Simulation summary

compound; space group; system; theory; remark; result; lab value
C2H9N11O8; C2/c; pressurized to 1.5 GPa; rVV10; without LO-TO splitting; highest Γ-point phonon frequency 3493 cm-1; -
stannic sulfide (SnS2); P2_1/c; -; TASK; -; theoretical bandgap 3.21 eV; SnS2 (P-3m1): band gap 2.28 eV (single crystal, p-type, halogen-free vapor transport, 5% excess sulfur)
Fe4PtNi intermetallic; P6/mmm; -; OFR2; -; mean atomic volume 11.7 Å3/atom; -
LiNCO; R3m; -; HSE; doubtful; harmonic average of the effective mass of holes over crystal directions 1.918 m_0; -
strontium ruthenium iron oxide SrRuFeO6; P-31c; -; HSE; -; net spin moment 0.67 μ_B/atom; -
Cu2ZnGeSTe3; Amm2; pressurized to 6 GPa; LDA (VWN); -; theoretical bandgap 0.00 eV; -
Ba2GeO2S2; P21/m; -; mBJ; -; theoretical bandgap 4.09 eV; -
CuPt-ordered In2AsSb; R3m; -; HSE; doubtful; density of states N(E) averaged over approximately E_F ± 0.2 eV 0.015 states/eV per atom; -
argon (Ar); Fm-3m; pressurized to 4 GPa; GW (G₀W₀@HSE06); -; theoretical bandgap 13.79 eV; Ar (solid) at ambient pressure: band gap 14.2 eV (direct)
hafnium nickel silicide HfNi2Si2; I4/mmm; -; GGA-PBEsol; -; theoretical bandgap 0.00 eV; -
Co2Cu7 intermetallic; P-31m; -; LDA; -; mean atomic volume 10.7 Å3/atom; -
cubic double perovskite ScPb2TaO6; -; -; GGA-PBEsol; -; average electron effective mass 0.26 m_0; -